Hg₂Zn₃SSe₄ (space group #160) by PET-OMAD-S (machine-learned potential) -> shear modulus (Hill average) 20.15 GPa, Young's modulus (Hill average) 54.16 GPa, elastic constant C11 87.94 GPa, elastic constant C12 41.77 GPa, elastic constant C13 39.26 GPa, elastic constant C33 105.7 GPa
ScBiSe (space group I4/mmm) by SOGGA11 -> shear modulus (Hill average) 26.70 GPa, Young's modulus (Hill average) 70.80 GPa, elastic constant C11 120.5 GPa, elastic constant C12 78.12 GPa, elastic constant C13 24.29 GPa, elastic constant C33 123.3 GPa
Ga₅Al₃Sb₈ (space group #38) by PET-OMAD-S (machine-learned potential) -> shear modulus (Hill average) 27.31 GPa, Young's modulus (Hill average) 68.94 GPa, Poisson's ratio (Hill average) 0.262, Vickers hardness (empirical estimate) 4.123 GPa, longitudinal speed of sound in a polycrystal 4.089 km/s, transverse speed of sound in a polycrystal 2.321 km/s
SrAlSiO4F (space group C2/c) by PBEsol -> shear modulus (Hill average) 61.15 GPa, Young's modulus (Hill average) 158.9 GPa, highest zone-centre vibration of the computed cell 921.7 cm⁻¹, Poisson's ratio (Hill average) 0.300, longitudinal speed of sound in a polycrystal 7.223 km/s, transverse speed of sound in a polycrystal 3.863 km/s